Calculated properties

a-InGaZnO4 at a low density of 4.75 g/cm³, Zn atom (bonded to 4 O and 1 H; to 5 O without the defect; 1.92 Å from the defect) at an O vacancy holding two H (charge +2; as one H on metal and a hydroxyl; the missing O was bonded to 2 In, 1 Ga and 1 Zn; nearest metals Zn at 2.0 Å, Ga at 2.1 Å, In at 2.6 Å, In at 2.7 Å and Ga at 3.3 Å) / LAK on r2SCAN geometries (remark: such values missed their lab check; a learned potential made the glass) / ⁶⁷Zn quadrupole coupling constant (C_Q) -11.7 MHz
amorphous SiO2 with one OH group to six Si (modelled as Si36O75H6), one NH3 molecule, at one cell's bottleneck, in a ring of 9 Si and 9 O atoms, centred 1.73 Å from the nearest atom of the undisturbed glass, closest contact H to O 1.88 Å / r2SCAN+rVV10 (remark: the glass is a bond-switching model) / jump distance 3.4 Å / max. net displacement of a matrix atom in the diffusion jump 0.4 Å / single-hop migration barrier from the shallower site (coarser settings) 0.34 eV / ΔE‡ for that one hop from the deeper to the shallower site (coarser settings) 0.47 eV
beta-Ga2O3 [C2/m, monoclinic], nitrogen-on-oxygen substitution (N(O)), threefold (two tetrahedral Ga neighbors) O site, neutral, 1 unpaired electron, 1e20 defects/cm³, axes b < c < a / r2SCAN + T-matrix and Boltzmann transport (remark: this method missed its lab check; leaves out scattering by the defect's spin or reorientation) / a-axis phonon thermal conductivity at 300 K 14.1 W m-1 K-1 / b-axis lattice thermal conductivity κ_lat at 300 K 22.9 W m-1 K-1 / lattice contribution to the thermal conductivity normal to both the a and b axes at 300 K 18.0 W m-1 K-1
Si(111) with a full layer of F, one on each top Si atom, etch step (*Si)3SiF + HF(g) → (*Si)2SiF2 + *SiH (HF breaking the Si-Si back bond), 1.15 nm² slab cell / transition-state theory on rev-vdW-DF2//r2SCAN+rVV10 (remark: r2SCAN+rVV10 missed its lab check on barriers) / log10(rate/s⁻¹) per free site, from the gas at 1 Torr and 25 °C -20.7 / log10(rate/s⁻¹) per free site, from the gas at 1 Torr and 250 °C -10.5 / log10(rate/s⁻¹) per free site, from the gas at 1 Torr and 600 °C -5.0
Re monomer on Re(0001) / r2SCAN+rVV10 (remark: this method missed its lab check on barriers) / E_d (hopping, easiest direction) 0.480 eV
O vacancy in the near-interface region of amorphous SiO2 on a single MoS2 layer, 2.5 Å into the amorphous SiO2 from interface 1, total charge 0, reaction: Si-Si + H2O → Si-OH + H-Si / r2SCAN+rVV10 + transition-state theory with a kT/h prefactor (remark: one path at one site in one model; the reactants have a lower arrangement; not checked against measurements) / log10(k_f/s⁻¹) with zero-point energy correction at 125 °C 1.5 / log10(k_f/s⁻¹) with zero-point energy correction at 400 °C 6.4
Si–N bond cleavage by aqueous OH⁻ in the silicon nitride cluster model Si(NH2)3-NHSi(OH)3, associative pathway, 3 additional explicit waters, etchant concentration 1 mol/L / ωB97M-V/SMD//B3LYP-D4 (remark: this method missed its lab check; ωB97M-V's Si-N barriers are far below those from measured etch rates) / gas-phase electronic contribution to the activation free energy at 25 °C 72.5 kJ mol⁻¹ / implicit solvation contribution to the free energy barrier at 25 °C -16.8 kJ mol⁻¹ / ZPE part of the Gibbs barrier (25 °C) -6.0 kJ mol⁻¹ / thermal enthalpy contribution to the Gibbs free energy of activation at 25 °C -3.7 kJ mol⁻¹ / entropic barrier −TΔS‡ at 25 °C 7.7 kJ mol⁻¹
SiO2/Si(001) stack, O dangling bond (backed by one Si) with Cl in place of the O (charge 0; 4.0 Å into the amorphous SiO2 from the interface; nearest its centre are Cl at 0.0 Å, Si at 2.0 Å and O at 2.9 Å) in a stack / PBEsol on HSE06 geometries (remark: atoms' shifts narrowly missed their lab check; one small model of the interface) / initial-state Si 2p binding energy shift due to the defect, for a single atom 2.0 Å from the defect centre 0.59 eV / initial-state O 1s binding energy shift due to the defect, for a single atom 2.9 Å from the defect centre 0.24 eV / initial-state O 1s BE shift due to the defect for the atom with the lower of 2 distinct values 3.0 Å from its center -0.03 eV / defect-induced O 1s XPS binding energy shift in the initial-state approximation, averaged over the 2 atoms forming the higher-valued of 2 sets located 3.0 Å from the center of the defect 0.27 eV / initial-state O 1s binding energy shift due to the defect, for a single atom 3.2 Å from the defect centre -0.34 eV / initial-state O 1s binding energy shift due to the defect, for a single atom 3.4 Å from the defect centre -0.07 eV
Cl at the Σ17 (530)[001] symmetrical tilt grain boundary in body-centred cubic Mo, one Mo atom replaced by solute per 0.87 nm² of GB, 1.4 Å from the boundary plane / DFT (r2SCAN) (remark: this method missed its lab check) / segregation energy relative to a substitutional site in bulk Mo (negative = favorable segregation) -1.74 eV
gas-phase dissociation Ru(dmae)2⁻ → Ru(dmae) + dmae⁻, dmae: 2-dimethylaminoethoxo / ωB97M-V//ωB97X-D3(BJ) (remark: not checked against measurements; a ground state's spin is unsure) / energy of dissociation at 0 K 3.61 eV
interstitial H in amorphous In-Ga-Zn-O with an In:Ga:Zn atomic ratio of 1:1:2 / HSE06 + transition-state theory with r2SCAN prefactors (remark: a learned potential made the glass; the activation energy is too high, to judge by measurements) / sample-to-sample standard deviation of the diffusion activation energy, charge +1, 100–400 °C 0.17 eV
Mg and Si co-doped wurtzite GaN (16.7% and 16.7% of cation sites, respectively), (0001) thin film under -2% biaxial strain, one quasirandom Ga32Mg8Si8N48 supercell / DFT (PBEsol) (remark: the same calculation in r2SCAN+rVV10 missed its lab check) / ε_xx^∞ (x ⊥ c) 5.35 / electronic dielectric constant along [0001] 5.67
hexagonal NiPdP [P-62m, hexagonal], after r2SCAN structural relaxation / r2SCAN+SOC + Boltzmann transport with a constant mean free path (remark: the same calculation in r2SCAN missed its lab check; a component's sign depends on the scattering that is assumed) / normal Hall coefficient at 295 K (low field along a, negative for n-type conduction) 1.13 ×10⁻¹⁰ m³/C / low-field ordinary Hall coefficient R_H at 295 K for B ∥ c 1.23 ×10⁻¹⁰ m³/C / direction-averaged ordinary low-field Hall coefficient R_H at 295 K (negative for electrons) 1.16 ×10⁻¹⁰ m³/C
the Ni vacancy on Ni/Si-terminated δ-Ni2Si(001), ideal cut, lowest-energy termination / RPBE + transition-state theory with r2SCAN vibrations (remark: the same calculation in r2SCAN missed its lab check on pure metals' adatoms; a lower form of the defect may exist; this ideal face wouldn't be stable in equilibrium) / log10[D_d (cm²/s)] along [010] at T = 300 °C -8.2 / lg(δD) for surface mass transport parallel to [010], δD in cm³/s, T = 100 °C, stoichiometric crystal -25.5 / lg(δD) for surface mass transport parallel to [010], δD in cm³/s, T = 300 °C, stoichiometric crystal -20.4 / lg(δD) for surface mass transport parallel to [010], δD in cm³/s, T = 400 °C, stoichiometric crystal -19.0
gas-phase reaction [AlCl2(SMe)]2 → 2 AlCl2(SMe) / r2SCAN-D4//PBE0-D3(BJ) (remark: not checked against measurements) / heat of dissociation at 298 K 206.4 kJ mol⁻¹
Gd-doped wurtzite Al0.67Sc0.33N with Gd on 8.33% of cation sites, stress-free, Al28Sc16Gd4N48 SQS supercell, one configuration / HSE06 on r2SCAN+rVV10 geometries (remark: this method missed its lab check; 4f levels left out) / calculated electronic band gap (counting any defect levels) 4.22 eV
gas-phase reaction Al(CH3CH(CH3)O)(CH3)2 + cyclo[OSiH2OSiH2] → Al(OSiH2OSiH2CH3)(CH3CH(CH3)O)(CH3), second reactant: a molecular model of a siloxane ring of two Si; surface modeled: silica / PBE0-D3(BJ)//ωB97X-D3(BJ) (remark: not checked against measurements) / enthalpy barrier at 298 K with respect to the free reactants on the singlet potential energy surface -59.5 kJ mol⁻¹
N_O in amorphous In-Ga-Zn-O (In:Ga:Zn = 2:2:1) / DD-PBE0 (remark: a learned potential made the glass; not checked against measurements, and a related check on crystals missed) / site-to-site standard deviation of the +1/-1 thermodynamic transition level 0.20 eV / site-to-site spread (1σ) in the (+1/-1) defect level position above E_v 0.22 eV
anatase TiO2 [I41/amd], Bi on Ti's site / hybrid DFT (HSE06) (remark: spin-orbit coupling matters here, and is left out; the host's gap is unsure; this method missed its lab check) / (−1/+1) transition level above the valence band 2.62 eV / (−1/+1) transition level below the conduction band 1.06 eV
H/MoSi2(112) (tetragonal, Si termination, O precoverage 7.3 nm⁻²), slab cell with a surface area of 1.24 nm² / optB88-vdW//rev-vdW-DF2 (remark: the same calculation in rev-vdW-DF2 missed its lab check on clean surfaces; the surface itself rearranges; the layer rearranges into a lower form than its reference; the layer has a lower arrangement that the search missed; may include a further rebuilding of the surface) / energy of formation from H2(g) -0.43 eV / weakening of adsorption relative to the clean surface (positive if weaker) 0.11 eV
an O vacancy near the interface of Al2O3 on GaN(0001), 4.8 Å into the amorphous Al2O3 from interface 1, the Ga face, (0001), of GaN against Al2O3, at a site bonded to 3 Al, Fermi level at the VBM of GaN, against O2 molecules / DFT (r2SCAN) (remark: one site in one model; not checked against measurements) / defect formation energy in charge state 0 6.36 eV
fluorinated wurtzite ZnO(10-10) with 11.9 F/nm², reaction Zn* + 2 F* + N2H4(g) → Zn vacancy + ZnF2(N2H4)(g) at a top Zn atom (originally bonded to 4 F and 1 O), 1.34 nm² slab cell / r2SCAN+rVV10 (remark: not checked against measurements; the surface is metastable, as it has a lower form) / overall reaction energy per atom removed 1.65 eV
gaseous TiMeF3, name: trifluoro(methyl)titanium / ωB97M-V without VV10//ωB97X-D3(BJ) / permanent dipole moment 1.54 D
gaseous ZnH(SMe), name: hydrido(methanethiolato)zinc / binary-encounter-Bethe (BEB) theory on Hartree-Fock orbitals with an ωB97M-V threshold (remark: not checked against measurements) / maximum total ionisation cross section by electron impact 9.97 Å² / electron energy E_max at peak ionization cross section 68 eV